Simulation summary

Calculations on the Sc$_{Al}$-Ti$_{Al}$ associate in wurtzite AlN (charge -1, spin 1, about Cs symmetry, nucleus: Al with 4 N at 1.81 to 1.91 Å, 3.18 Å from the atom with the most spin, mean of 2 alike) with r2SCAN on HSE06 geometries (remark: the isotropic part lacks core polarization) yield an isotropic component of the aluminum-27 hyperfine interaction of 10.7 MHz and an axial part b of the aluminum-27 hyperfine interaction (A∥ = A$_{iso}$ + 2b) of 0.74 MHz.

With PBEsol on HSE06 geometries, we obtain for the Ca$_{Al}$-H$_{i}$ associate in alpha-Al$_2$O$_3$ (R$\bar{3}$c, #167) (charge -1, spin 1/2, about C1 symmetry, nucleus: Al with 6 O at 1.84 to 1.98 Å and 1 H at 1.91 Å, 1.91 Å from the atom with the most spin) (remark: this charge is never the stable one; the isotropic part lacks core polarization) an isotropic component of the aluminum-27 hyperfine interaction of -16.9 MHz and an axial part b of the aluminum-27 hyperfine interaction (A∥ = A$_{iso}$ + 2b) of 3.45 MHz.